Formula & Symmetry & Method & Result \\
\hline
MgFe3Rh4 & Pmmm & r2SCAN & small-sphere absorption in water over the 400–700 nm range 9.8 μm²/μm³; small-sphere absorption in water over the 700–1350 nm range 3.3 μm²/μm³ \\
Sr2Ag2Al3 & C2/m & r2SCAN & ε2^inter(0.5 eV) 51; ε2^inter(0.75 eV) 33; ε2^inter(1 eV) 24; ε2^inter(1.25 eV) 22; ε2^inter(1.5 eV) 21; ε2^inter(2 eV) 17 \\
La2CuZnAl6 & P4mm & r2SCAN & minimum copper–aluminum bond distance d_min 2.42 Å; minimum zinc–aluminum bond distance d_min 2.48 Å; minimum lanthanum–aluminum bond distance d_min 3.21 Å \\
TbBrCl2 & C2/m & r²SCAN+rVV10 & electron effective mass m* 1.10 m0 \\